compound	system	functional	remark	energy of the transition state relative to the gas-phase reactant [eV]
reaction Al(Me-amd)(CH3)2* → Al(CH3)2* + Me-amd* on Ru(0001)	Me-amd: N,N'-dimethylacetamidinate	optB88-vdW//rev-vdW-DF2	the same calculation in rev-vdW-DF2 missed its lab check	-2.19
surface reaction MoCl5_ads → MoCl4_ads + Cl_ads on Mo(110) with 3.6 × 10¹⁴ cm⁻² of preadsorbed CH3	A = 1.12 nm²	rev-vdW-DF2	this method missed its lab check on clean surfaces' barriers; the saddle has no imaginary mode on a rigid slab; the layer rearranges into a higher form than its reference, and a lower one may exist	-5.95
reaction CpH* → (Cp)* + H* on Rh(111) precovered with 7.9 CO per nm²	A = 1.01 nm²	optB88-vdW//rev-vdW-DF2	the same calculation in rev-vdW-DF2 missed its lab check on clean surfaces' barriers; any barrier to entering the layer is left out	-1.48
reaction chd* → cyclo[CH2CHCHCHCHCH]* + H* on Ir(111) precovered with 11.6 F per nm²	1.03 nm² cell, chd: 1,3-cyclohexadiene	optB88-vdW//rev-vdW-DF2	the same calculation in rev-vdW-DF2 missed its lab check on clean surfaces' barriers; any barrier to entering the layer is left out	-2.56